First-principles data

Crystal; Case; Theory; Remark; Result
hydroxylated monoclinic HfO2(001), with 7.6 bridging OH per nm², after adsorbing 5.7 HCl per nm²; 1.05 nm² cell; r²SCAN+rVV10; a rebuilt layer, which a real surface needn't reach; "mean net atomic charge (Bader) of added H with 1 O neighbors 0.63 e; mean length of the H-O bonds formed by added H with O coordination number 1 0.975 Å"
silanol-terminated α-cristobalite SiO2(101) (4.9 single silanols/nm²) with 1.2 OH/nm² replaced by Cl; 1.63 nm² cell; r²SCAN+rVV10; -; "mean net atomic charge (Bader) of added Cl with 1 Si neighbors -0.79 e; mean length of the Cl-Si bonds formed by added Cl with Si coordination number 1 2.033 Å"